Computed values

Formula, Space group, System, Theory, d(Zn–O) of the most stretched bond at shear strain γ = 15.9% [Å], d(Zn–O) of the most stretched bond at shear strain γ = 17.5% [Å], d(Zn–O) of the most stretched bond at shear strain γ = 18.4% [Å], d(Zn–O) of the most stretched bond at shear strain γ = 19.2% [Å], d(Zn–O) of the most stretched bond at shear strain γ = 21% [Å]
hexagonal zinc oxide, P63mc, "wurtzite, (11-22)[11-2-3] shear, all other stress components relaxed", DFT (r2SCAN), 2.004, 2.013, 2.021, 2.037, 2.206